DFT results

1. D022 Al3Ti(112) / 4 atomic planes of hcp Ru(0001) / D022 Al3Ti(112) junction, layers named in order from the bottom, domain matching 3:13:3 in surface cells, strain within 2.6%, close-packed rows offset in azimuth by 19° then 19° relative to the preceding layer, one lead twinned relative to the other: RPBE (remark: the same calculation in r2SCAN missed its lab check; an idealized interface) adhesion work at the Ru/top Al₃Ti interface 3.48 J/m^2
2. Mo(110)/Al(111) bcc/fcc interface, listed from the bottom up, strained by up to 1.7%, each crystal's close-packed rows turned from the last one's by 12°: RPBE (remark: the same calculation in r2SCAN missed its lab check; an idealized interface) Wad of the Mo/Al interface with Mo below 3.32 J/m^2
3. Cu/TaN/Cu trilayer of fcc Cu(111) and N-terminated rock-salt TaN(111), 7 atomic planes thick, written from the bottom layer up, lattice-matched with 13:9:13 surface cells, strains up to 1.5%, close-packed rows misoriented by 14° at the lower interface and 14° at the upper, upper lead in the same crystal orientation as the lower: r2SCAN (remark: this method missed its lab check; an idealized interface; a layer is distorted or partly rebuilt) interface work of adhesion, TaN/top Cu 1.01 J/m^2
4. coherent interface of Al(111) with Ti-terminated TiN(111), periodic interface cell with 1:1 surface cells, 0° between the lattices, TiN strain -5.6% × -5.6%: PBEsol (remark: the same calculation in r2SCAN missed its lab check; an idealized interface; the partner is strained, as a thick film wouldn't be; its electronic or magnetic state is unsure) work of adhesion, Wad 4.28 J/m^2
5. the fcc Ir(111) / B20 CoSi(001) junction, listed from the bottom up, matched at 15:5 surface cells, strained by up to 1%, each crystal's close-packed rows turned from the last one's by 3°: r2SCAN (remark: this method missed its lab check; an idealized interface) work of adhesion between lower iridium and upper CoSi 3.50 J/m^2
6. Al-terminated θ-CuAl2(110) / Si-terminated fluorite NiSi2(111) junction, bottom-to-top order, 4:7 surface-cell match, maximum strain 2.5%, 9° twist between close-packed rows of successive crystals: r2SCAN (remark: this method missed its lab check; an idealized interface; a lower structure may exist) work of adhesion (WoA) at the bottom CuAl₂/top NiSi₂ interface 1.65 J/m^2
7. bcc W(110)/bcc W(110) contact with an hcp Ti(0001) interlayer (7 atomic planes), from bottom to top, 15:14:15 cell coincidence, strain no more than 1.3%, close-packed rows aligned: RPBE (remark: the same calculation in r2SCAN missed its lab check; an idealized interface) Wad of the Ti/upper W interface 4.54 J/m^2
8. Cu/TiN/Cu sandwich with fcc (111) metal and a 4-plane B1 TiN(001) interlayer, layers named in order from the bottom, domain matching 5:3:5 in surface cells, strain within 2.3%, close-packed rows offset in azimuth by 14° then 14° relative to the preceding layer, one lead twinned relative to the other: PBEsol (remark: the same calculation in r2SCAN missed its lab check; an idealized interface) interface work of adhesion, TiN/top Cu 1.46 J/m^2